| Formula | Symmetry | System | Method | Remark | Result |
|---|---|---|---|---|---|
| alpha-Ga2O3 | - | W_i, with the pure elements as reservoirs | r2SCAN with HSE06 band edges | a lower state may be missing; an unsure finite-size correction; not checked against measurements | defect formation enthalpy with the Fermi energy at midgap 1.87 eV; favoured charge state with the Fermi energy at the middle of the band gap 5 e |
| regular Hf-O bond near the interface of HfO2 on Si(001) | - | 1.7 Å into the amorphous HfO2 from interface 1, the upper (001) face of Si against HfO2, total charge 0, reaction: among the atoms of Hf-O + H2, a step that breaks Si-O and H-H and forms Si-H, O-Hf and O-H | r2SCAN+rVV10 | one path at one site in one model; an end point may not be fully relaxed; not checked against measurements | final-state energy on the reaction path, measured from the unreacted neutral site and isolated H2 1.54 eV |
| gas-phase dissociative ionization e⁻ + GeMe2(SiH3) → GeMe2⁺ + SiH3 + 2 e⁻ | - | - | ωB97M-V//ωB97X-D3(BJ) | not checked against measurements | thermochemical threshold E_th(0 K) 9.71 eV |
| rhombohedral Bi2Te3 | R-3m | B_i | r2SCAN+rVV10 with HSE06 band edges + a hydrogenic model with r2SCAN's band mass | a lower state may be missing; spin-orbit coupling matters here, and is left out; this method missed its lab check | (1+/0) CTL above the VBM 0.84 eV; donor ionization energy (1+/0) 0.00 eV |